DFT results

Crystal; Space group; System; Method; Theoretical band-gap energy [eV]; experiment
hafnium(IV) sulfide; Pca2_1, No. 29; -; DD-RSH-CAM; 1.84; HfS2 (phase not stated): band gap = 1.96 eV (single crystal, 298 K, indirect, E perpendicular to c, optical transmission)
aluminium tetraoxycarbide; Cmc2_1, No. 36; -; HSE06; 5.22; -
TiSiP; P4/nmm; +0.5% uniaxial strain along [110]; OFR2; 0.00; -
BaLuP2O8; P-3m1, No. 164; at 2 GPa; HSE12s+SOC; 0.00; -
Cd2Sn2HgTe5; P-1, No. 2; P-1 ordered phase, 44% dissimilar pairs; HSE06; 0.00; -
InAl5P2Bi4; Cm; -; WC; 0.00; -
MgHgZn2Te4; Ama2, No. 40; -; HSE06; 1.55; -
MoGeO4; Pmmm, No. 47; -; HSE06; 0.00; -
Sn2BAs; Cmcm, No. 63; -; SCAN+rVV10; 0.00; -
beta-acetonitrile (ethanenitrile); -; at 3 GPa; r2SCAN+D4; 6.28; -
Ba2CaSe2F2; P-4m2, No. 115; -; HSE06; 3.74; -
ZnV2O4; R3m, No. 160; collinear AFM, moments changing sign from one (11-20) plane to the next; vdW-DF2; 0.00; -